CaIrZnAl (Cmc21) / DFT-r2SCAN / nearest neighbours (Ir–Al) 2.48 Å / nearest neighbours (Ir–Zn) 2.56 Å / nearest neighbours (Ca–Ir) 2.95 Å
BaPTe3 (P21/c) / r²SCAN+rVV10 / energy above hull 16 meV/atom / cohesive energy 3.52 eV/atom / density 5.23 g/cm³ / formation energy with spin-orbit coupling -0.856 eV/atom
RbV(HPO3)2 (Cmc2_1, No. 36) / r²SCAN+U / effective density of valence states at 300 K 1.7e+20 per cm³ / distance to the next valence band of its spin 0.00 eV / distance to the valence top of the other spin 1.63 eV
Cu7Ag (C2/m, No. 12) / DFT-r2SCAN / resistivity times mean free path along worst axis 8.16 ×10⁻¹⁶ Ω m²
Fe2CoAuN (P4/mmm, No. 123) / DFT-r2SCAN / plasma frequency 3.58 eV / rms Fermi velocity 2.87 ×10⁵ m/s / resistivity times mean free path 13.7 ×10⁻¹⁶ Ω m² / lowest plasma frequency 3.44 eV / highest plasma frequency 3.64 eV / resistivity times mean free path along best axis 13.6 ×10⁻¹⁶ Ω m²
AgRuF6 (F-43m) / DFT-HSE06 / theoretical least direct gap 3.13 eV
La2Ni3Sn5 (Ibam, No. 72) / DFT-r2SCAN / volume 21.7 Å³ per atom
Zr12In3Al (P4/mmm, No. 123) / DFT-r2SCAN / nearest neighbours (Zr–Al) 3.08 Å / nearest neighbours (Zr–Zr) 3.08 Å / nearest neighbours (Zr–In) 3.14 Å